First-principles data

Measurements on BiSBr (Pnma) find an optical gap of 1.96 eV (optical absorption). When bismuth thiobromide [P3m1, trigonal] is calculated with r2SCAN+rVV10, the calculated bandgap energy is 1.92 eV.

We ran DD-RSH-CAM+SOC on SnSTe [I2₁2₁2₁, orthorhombic] and found that its calculated bandgap energy is 2.26 eV.

When Sr₃AsSb [Pmmn, orthorhombic] (on the lattice of Sr3AsBi) is calculated with r2SCANh+SOC, the calculated bandgap energy is 1.58 eV.

We ran HSE06 on Ga4AlBN2As4 [Cm] and found that its calculated bandgap energy is 0.00 eV.

We ran HSE06 on Mg₆InSn [P6̄m2, hexagonal] and found that its calculated bandgap energy is 0.00 eV.

When ZnHg₂Te₃ [I4̄m2, tetragonal] is calculated with LDA, the calculated bandgap energy is 0.00 eV.

When WNb [P21/m] is calculated with PBEsol, the calculated bandgap energy is 0.00 eV.

When ScZr2N3 [C2/m] is calculated with HISS, the calculated bandgap energy is 0.00 eV.